Calculated properties

crystal	symmetry	theory	wavelength (dip in reflectance) [nm]	reflectance (dip in reflectance) [%]
P2RaTc2	I4/mmm, #139	DFT-r2SCAN	450	31